| compound | case | functional | remark | saturation coverage (until sites run out or further molecules gain over 0.7 eV less than the first) [molecules per nm²] |
|---|---|---|---|---|
| bare TiN(100) | inhibitor layer of CF3C2H4SH (bound by CF3C2H4SH → C3H4SF3* + ½ H2), 1.78 nm² cell | RPBE//r2SCAN+rVV10 | r2SCAN+rVV10 missed its lab check on layers' densities and losses; its electronic state is in doubt; the full layer is bonded otherwise than a lone molecule | 4.5 |